Simulation summary

Compound  Space group  Method  Magnetization M [μ_B/atom]
tetragonal GdNi₂Ge₂  I4/mmm  r2SCAN  0.00